DFT results

WC predicts that O6PbPdPt2 in Cmmm, #65 (remark: doubtful: it includes the strain energy of another functional's geometry) has an enthalpy of formation of -0.7 eV/atom.
PET-OMAD-S (machine-learned potential) gives Nb2W3 in R-3m, #166 an enthalpy of formation of 0.0 eV/atom.
SevenNet-0+D3(BJ) (machine-learned potential) predicts that Zr2TiVS8 in P-3m1 has an enthalpy of formation of -1.3 eV/atom.
PET-MAD-S 1.6 (machine-learned potential) predicts that Cl2IKLi2 in I-42m, #121 has an enthalpy of formation of -1.9 eV/atom.
GAM gives Co4Pt3 in Imm2, #44 (remark: doubtful: it includes the strain energy of another functional's geometry) an enthalpy of formation of 0.0 eV/atom.
RPA@PBEsol predicts that PtV3 in Pm-3m, #221 (remark: doubtful: it includes the strain energy of another functional's geometry) has an enthalpy of formation of -0.3 eV/atom.
r2SCAN gives Au2GaZn in P63/mmc, #194 an enthalpy of formation of -0.1 eV/atom.
SevenNet-0 (machine-learned potential) predicts that In4O11Ta2 in P-1, #2 has an enthalpy of formation of -2.0 eV/atom.
GAM predicts that Co2Ge2NiRu in P3m1, #156 (remark: doubtful) has an enthalpy of formation of -0.3 eV/atom.
HSE06 gives Co6Ge4Ir in P3m1, #156 (remark: doubtful) an enthalpy of formation of -0.1 eV/atom.
OFR2 predicts that FeScSi in Pnma, #62 (remark: doubtful: it includes the strain energy of another functional's geometry) has an enthalpy of formation of -0.6 eV/atom.
r2SCAN predicts that AlMn2Pb in P4/mmm, #123 (remark: doubtful: the cells may differ in a second way, such as a distortion that only some of them made, so their differences needn't come from the stated change) has an enthalpy of formation of 0.1 eV/atom.
r2SCAN gives IrMo in Pm-3m, #221 an enthalpy of formation of 0.3 eV/atom.
r2SCAN+SOC gives TaRu3 in Pm-3m an enthalpy of formation of -0.2 eV/atom.
SOGGA predicts that BaLa2MnS5 in I4/mcm (spins ferromagnetic) (remark: doubtful: it includes the strain energy of another functional's geometry) has an enthalpy of formation of -1.8 eV/atom.
BEEF-vdW gives Cu5Pt4Rh in C2/m, #12 an enthalpy of formation of -0.1 eV/atom.